Computed values

AlB2-type yttrium diboride in P6/mmm (biaxial ε_∥ = -1%, (0001) plane) was studied in PBE, where its cell length a equals 3.263 Å, its c-axis length equals 3.873 Å, its calculated density equals 5.140 g/cm^3, its ⟨d_NN⟩ equals 2.156 Å, its minimum first-shell distance around B equals 1.884 Å and its d_max from B to its first coordination shell equals 1.884 Å. In experiments on unstrained YB2 (AlB2 type, P6/mmm), a = 3.298 Å and the density is 5.07 g/cm³ (calculated from lattice constants, X-ray density).